Computed values

Q: What does ωB97X-D3(BJ) give for gaseous C2HF⁺ (doublet, cation of: fluoroacetylene)?
A: The Hirshfeld charge of the CH group is 0.44 e, the partial charge (Hirshfeld) of the C not bound to any H is 0.36 e, the net atomic charge of fluorine in the Hirshfeld scheme is 0.19 e, the spin population (Hirshfeld) of the CH moiety is 0.54, the Hirshfeld-integrated spin density on the C atom without attached H is 0.35 and the Hirshfeld spin on F is 0.11.

Task: estimate the ωB97X-D3(BJ) result for gaseous HC3N⁻ (doublet, anion of: cyanoacetylene).
Answer: Hirshfeld charge of the CH group -0.33 e, lowest Hirshfeld charge q(C) among C atoms with no bonded H neighbors -0.27 e, Hirshfeld charge of the most positive C site with no H attached -0.01 e, net atomic charge of nitrogen in the Hirshfeld scheme -0.40 e, spin population (Hirshfeld) of the CH moiety 0.50 and lowest Hirshfeld spin population on one C atom that bears no H 0.07

Task: estimate the ωB97X-D3(BJ) result for gaseous C2H3 (name: vinyl radical).
Answer: Hirshfeld charge of the CH group -0.01 e, Hirshfeld charge of the CH2 group 0.01 e, spin population (Hirshfeld) of the CH moiety 0.89 and spin population (Hirshfeld) of the CH2 moiety 0.11